First-principles data

Within LDA, CsNa2CuS2 in P4mm is found to have an average electron effective mass of 0.19 m_e.
IrPt₇ in Cmmm, #65 (-1.5% (001) biaxial strain) was studied in r²SCAN, where its calculated energy gap equals 0.0 eV.
Within PBE, CuPt-ordered GaAlAs2 in R3m (at 1 GPa) is found to have a lowest zone-center optical phonon frequency (negative if imaginary) of 64.90 cm⁻¹.
BiAlO3 in P63/mmc (on the lattice of InAlO3) was studied in HSE06@PBE, where its calculated lowest direct band-gap energy E_dir equals 2.892 eV.
Within PBEsol, RhCo in R3̄m, #166 is found to have a ρ of 11.00 g/cm³, a nearest-neighbor distance averaged over all atoms of 2.569 angstrom, a lattice constant a of 2.602 angstrom, a unit-cell edge length c of 12.50 angstrom and a min. NN distance for Rh of 2.569 angstrom.
CuAu-ordered InGaSb2 in P-4m2 was studied in LDA, where its average volume per atom equals 31 Å3/atom.
Within PET-OMat-S (machine-learned potential), MgHg₃S₃Se in R3m, #160 is found to have an average volume per atom of 27 Å3/atom.
Ti2N2O in Cc was studied in r²SCAN, where its enthalpy of formation equals -2.1 eV atom⁻¹.
MgCdZn₄O₆ in P2/m, #10 (-0.8% (001) biaxial strain) was studied in MACE-MPA-0 (machine-learned potential), where its strain energy per atom equals 1.151 meV atom⁻¹ and its average in-plane normal stress (+ tensile, − compressive) equals -2.225 GPa.
Within HSE06@PBE, a nanosheet of Zr₂S₃Se (in the unit cell of Sn₂S₃Se) is found to have a calculated energy gap of 1.8 eV.
Within PET-OMat-S (machine-learned potential), Cr3CoPdNi in P4mm is found to have a C11 of 127.6 GPa, a C12 of 222.3 GPa, a C13 of 107.8 GPa, a C33 of 225.8 GPa and a C44 of 97.27 GPa.
Within PET-OMat-S (machine-learned potential), MgCdGe₂P₄ in I4̄, #82 (+2.4% (001) biaxial strain) is found to have a strain energy per atom of 6.755 meV atom⁻¹ and an average in-plane normal stress (+ tensile, − compressive) of 1.870 GPa.